First-principles data

Calculations on the reaction Y* + 3 F* + 2 Si(CH3)3(OCH3)(g) → Y vacancy + YF(OCH3)2(g) + 2 SiF(CH3)3(g) at a top Y atom (originally bonded to 3 O and 3 F) on fluorinated bixbyite Y2O3(111), F areal density 3.1 × 10¹⁴ cm⁻² (cell area 1.94 nm²) with rev-vdW-DF2//r2SCAN+rVV10 (remark: r2SCAN+rVV10 missed its lab check on which materials etch) yield an overall reaction energy per atom removed of 7.96 eV.
With r2SCAN with HSE06 band edges, we obtain for barium incorporated on the tantalum sublattice (BaTa) in ferroelectric TaLiO3 in R3c (dopant-favourable growth limit, (Δμ_Ba, Δμ_Ta) = (-5.92, -8.51) eV with respect to the elements) (remark: not converged with the cell's size; not checked against measurements) a formation energy in the +3 charge state with the Fermi level at the valence band maximum of 2.53 eV, a formation energy in the +2 charge state with the Fermi level at the valence band maximum of 4.13 eV, a formation energy in the +1 charge state with the Fermi level at the valence band maximum of 5.57 eV, a formation energy in the 0 charge state with the Fermi level at the valence band maximum of 7.26 eV, a formation energy in the -1 charge state with the Fermi level at the valence band maximum of 8.71 eV and a formation energy in the -3 charge state with the Fermi level at the valence band maximum of 12.94 eV.